Computed values

vanadium copper silicide (VCuSi) [Pnma]
functional: DFT-r2SCAN
magnetization M: 0.00 μB/atom

neodymium palladium antimonide (NdPd2Sb) [Pnma], ISPIN = 1
functional: r2SCAN+rVV10
E_f: -0.93 eV per atom

vanadium ruthenium antimonide (V2Ru3Sb) [P-3m1]
functional: DFT-PBEsol
E_f: -0.12 eV per atom

SmBiMn2Si2O10 [C2]
functional: DFT-r2SCAN
E_f: -2.62 eV per atom

manganese hafnium oxide (MnHfO3) [R-3]
functional: r2SCANh
calculated lowest direct bandgap: 4.60 eV
mass per unit volume: 7.73 g/cm^3
energy relative to competing phases: 40 meV atom⁻¹

SrCu2F6 [Pbcn]
functional: DFT-r2SCAN
cell volume per atom: 13.3 A^3/atom

Cs10MoAs14O3SI2 [P1], ISPIN = 1
functional: r2SCAN+rVV10
cell volume per atom: 36.4 A^3/atom

Na4PbTi3(CN2)8 [R-3m]
functional: DFT-r2SCAN
cell volume per atom: 12.2 A^3/atom